- wurtzite ZnO with Be on 25% of the cation sites, (0001) film at -3% biaxial strain, one quasi-random Zn36Be12O48 cell, uniform polarization reversal through the layered hexagonal structure: LDA (remark: not checked against measurements) energy of the reversed state relative to the start, with the dopants left in place -3.7 meV per formula unit, spontaneous polarization (half the charge switched along c) 108.5 μC/cm²